{"compound": "cubic HfN(100) deposited on tetragonal MoSi2(001)", "method": "r2SCAN+rVV10", "work of separation [J/m²]": 2.94, "shortest distance across [Å]": 1.86, "contact potential [eV]": -2.37}
{"compound": "orthorhombic SrNbO3(100) deposited on cubic MgAl2O4(110)", "method": "r2SCAN+rVV10", "remark": "this method failed a lab check: work of separation", "work of separation [J/m²]": 2.81}
{"compound": "monoclinic V2O5(001) on top of tetragonal SrAu2O4(100)", "method": "r2SCAN+rVV10 with HSE06 band edges", "valence offset (film less substrate) [eV]": -1.48, "conduction offset (film less substrate) [eV]": -1.77}
{"compound": "In0.125Ga0.875As0.625Sb0.375/Al0.5Ga0.5As0.375Sb0.625 interface on InP(001)", "method": "HSE06+SOC", "hole barrier from the first layer into the second [eV]": 0.0600, "computed first layer's gap [eV]": 0.596}